With DFT (LDA), we obtain for tetragonal HfCuSi2 in P4/nmm (under biaxial strain of -2.4% in the (001) plane) a D(E) averaged from about 0.2 eV below to about 0.2 eV above E_F of 0.346 states/eV per atom.